* LiCrC2O6 in R-3: r²SCAN+U theoretical band gap 3.4 eV